Crystal  Space group  Theory  Density of states effective mass for electrons [m_0]  300 K effective density of conduction-band states NC [cm^-3]  Energy of the next same-spin conduction band above the lowest conduction band [eV]  Hole effective mass mh* [m_0]  Hole DOS mass mdh [m_0]  VB effective density of states at 300 K [cm^-3]
monoclinic Na3Fe2(PO4)3  C2/c  r2SCAN+U  34  5e+21  0.00  2.7  2.9  1.3e+20